Within HSE06 hybrid DFT, RuNi8(100) in I4/mmm, No. 139 (11.2 Å film) (remark: doubtful: it includes the strain energy of another functional's geometry) is found to have a surface energy γ of 1.69 J/m^2. Mg2Hf2Ti(110) in I4/mmm, No. 139 (4.2 Å film) was studied in DFT-LDA (remark: doubtful: it includes the strain energy of another functional's geometry), where its surface energy γ equals 1.63 J/m^2. Within DFT (PBEsol), Pb2Cd2S3Te(010) in Cm, No. 8 (8.2 Å film) (remark: doubtful: the cells may differ in a second way, such as a distortion that only some of them made, so their differences needn't come from the stated change) is found to have a surface energy γ of 0.32 J/m^2. Within HSE06 hybrid DFT, Pb8Te(001) in I4/mmm, No. 139 (7.5 Å film) (remark: doubtful: it includes the strain energy of another functional's geometry) is found to have a surface energy γ of 0.34 J/m^2. Within r2SCAN meta-GGA, the (11-20) surface of Al2B3P4As in R3m (3.5 Å film) is found to have a surface energy γ of 0.64 J/m^2. HgZnSe2(100) in Pna21, No. 33 (10.7 Å film) was studied in DFT (PBEsol), where its surface energy γ equals 0.25 J/m^2. Within r2SCAN meta-GGA, the (110) surface of Hf2ZrTaSi2 in Fmm2 (6.7 Å film) is found to have a surface energy γ of 2.46 J/m^2. Y2Ge3(001) in Immm, No. 71 (4.2 Å film) was studied in DFT-LDA (remark: doubtful: it includes the strain energy of another functional's geometry), where its surface energy γ equals 1.85 J/m^2.